NbCoSe$_2$ (P$\bar{4}$m2) (biaxially strained by +1.2% in the (001) plane) was studied in r2SCAN+rVV10, where its average in-plane stress (tensile positive) equals 1.652 GPa.

Sr$_2$RuPt$_3$Si$_4$ (P$\bar{4}$m2) was studied in r2SCAN+rVV10, where its D(E) averaged from about 0.2 eV below to about 0.2 eV above E$_F$ equals 0.366 states/eV per atom.